Computed values

Q: What does TM give for PdRh2Si2 (P4/mbm)?
A: The calculated bandgap energy is 0.00 eV.

Task: estimate the GW (G0W0 from HSE06) result for GaK2H5 (P4/mmm) (lattice fixed to that of K2AlH5).
Answer: calculated bandgap energy 3.53 eV